Simulation summary

1. Co4 Na1 O8 Y1 (F-43m), manganese-on-cobalt substitution, site fraction 1/8: hybrid DFT (HSE06) theoretical gap between filled and empty levels 1.944 eV, net spin moment of the cell 2 μB, largest spin moment on one atom 1.972 μB
2. Hf2 Se10 Sn2 Zr1 (P-3m1): DFT (LDA) theoretical widest gap near the Fermi level 0.358 eV, theoretical gap between filled and empty levels 0.358 eV
3. Al1 As2 Ga5 N4 (Cm), phosphorus-on-nitrogen substitution (site 2 of 4), site fraction 1/12: hybrid DFT (HSE06) (remark: doubtful: it includes the strain energy of another functional's geometry) substitution energy -0.43 eV
4. Al2 La1 Pd1 Pt1 (100) surface (P4/nmm), 4.4 Å thick: DFT (r2SCAN) work function 2.93 eV
5. Ti2C (Pnma), (100) surface, 5.0 Å film: DFT (LDA) density of states within about 0.2 eV of the Fermi level 0.991 states/eV per atom
6. Ba6 Ni5 O15 (R32), lutetium-on-barium substitution (8-fold site), site fraction 1/6: DFT-PBEsol net spin moment of the cell 5.001 μB, largest spin moment on one atom 1.686 μB
7. C4 O4 Pb1 (I41/amd), neutral carbon vacancy defect (2-fold site), 36-atom supercell, elemental reference states: DFT (r2SCAN) defect formation energy 1.72 eV
8. TiHfCN (Pmm2): r2SCAN+SOC density of states within about 0.4 eV of the Fermi level 0.273 states/eV per atom
9. Cl2 Cu3 H6 Mg1 O6 (P-3m1), neutral copper vacancy defect, 36-atom supercell, elemental reference states: DFT (r2SCAN) defect formation energy 3.15 eV
10. 4H-BaRuO3 (P63/mmc), bismuth-on-ruthenium substitution, site fraction 1/8: r2SCAN+rVV10 substitution energy 1.38 eV
11. Cu1 F6 Ni1 Tl2 (P4/mmm), neutral thallium vacancy defect, 30-atom supercell, elemental reference states: vdW-DF2 (remark: not the ground state; doubtful: it includes the strain energy of another functional's geometry) defect formation energy 2.77 eV
12. As1 S2 Y3 (P-3m1): DFT (r2SCAN) lattice constant a 3.987 Å, lattice constant c 9.721 Å, density 5.036 g/cm³, mean distance to the nearest neighbour 2.807 Å, shortest distance between two atoms 2.787 Å
13. ordered PbS0.5Se0.5 (Pmn21): DFT-PBEsol (remark: without LO-TO splitting) top optical phonon 179 cm-1
14. ordered Sn0.5Ge0.25Si0.25 (Cm), neutral oxygen interstitial, 24 atoms per supercell: DFT-PBEsol (remark: doubtful: the average over energy may be far from the value at the Fermi level itself, and can even change the other way) density of states within about 0.4 eV of the Fermi level 0.067 states/eV per atom
15. Co1 Cu1 Ni1 (P4mm): SCAN+rVV10 density of states within about 0.2 eV of the Fermi level 0.769 states/eV per atom, spin polarisation near the Fermi level -61.22 %, largest spin moment on one atom 1.918 μB
16. Heusler NbCo2Al (Fm-3m), sodium-on-niobium substitution, site fraction 1/8: PBEsol+DMFT largest lasting moment of a d shell in the paramagnet 0.567 μB, largest instantaneous moment of a d shell 1.707 μB
17. NbPd7 (Fmmm): hybrid DFT (HSE06) (remark: doubtful) density of states within about 0.4 eV of the Fermi level 0.374 states/eV per atom
18. Cu1 Mg1 Zr4 (P4/mmm): MACE-MPA-0 (machine-learned potential) shear modulus (Hill average) 32.98 GPa, Young's modulus (Hill average) 85.30 GPa, elastic constant C11 124.4 GPa, elastic constant C12 30.93 GPa, elastic constant C13 56.88 GPa, elastic constant C33 82.64 GPa
19. Pt3 Ti2 Zr3 (P63/mcm), neutral platinum vacancy defect, 32 atoms per supercell: DFT (r2SCAN) mean outward shift of the defect site's first shell of neighbours 0.006 Å, largest shift of a host atom 0.384 Å
20. Al2 S3 (I41md): hybrid DFT (HSE06) theoretical widest gap near the Fermi level 4.230 eV, theoretical gap between filled and empty levels 4.230 eV; vs measured: Al2 S3 (α, P61): band gap = 4.1 eV (300 K)
21. F1 H3 K4 (100) surface (I4/mmm), 5.5 Å thick: hybrid DFT (HSE06) surface energy 0.14 J/m2
22. Ag1 Ba2 In3 Sn4 (C222), gallium-on-tin substitution (site 1 of 3), site fraction 1/12: DFT (r2SCAN) density of states within about 0.4 eV of the Fermi level 0.300 states/eV per atom
23. Co4 Ge6 Zr1 (100) surface (I-42m), 9.2 Å thick: DFT-PBEsol theoretical band gap 0.00 eV
24. Si1 Ti1 Zr1 (001) surface (I4/mmm), 14.7 Å thick: DFT (LDA) (remark: doubtful: it includes the strain energy of another functional's geometry) surface energy 1.97 J/m2
25. Ag2 In1 Zn1 (I4/mmm), gold-on-silver substitution, site fraction 1/16: hybrid DFT (HSE06) density of states within about 0.4 eV of the Fermi level 0.242 states/eV per atom
26. MgZnSe2 (Cmmm): hybrid DFT (HSE06) theoretical band gap 2.90 eV
27. WC-type ZrTe, iodine-on-tellurium substitution, site fraction 1/18: DFT (r2SCAN) density of states within about 0.4 eV of the Fermi level 0.332 states/eV per atom
28. Zn8SeTe7 (Cm), neutral F interstitial, 32-atom cell: hybrid DFT (HSE06) theoretical widest gap near the Fermi level 1.957 eV, theoretical gap between filled and empty levels 0.000 eV
29. C15 NbCr2 (Fd-3m): N12 density of states within about 0.4 eV of the Fermi level 1.157 states/eV per atom
30. Br6 Ir1 Na1 Rb2 (P-3m1): hybrid DFT (HSE06) theoretical band gap 3.24 eV
31. Cd1 S3 Zn2 (P31m): mBJ theoretical widest gap near the Fermi level 3.210 eV, theoretical gap between filled and empty levels 3.210 eV
32. Co5 Hf1 (F-43m), neutral cobalt-on-hafnium antisite, 24-atom supercell, Co-rich conditions: DFT (r2SCAN) defect formation energy 1.14 eV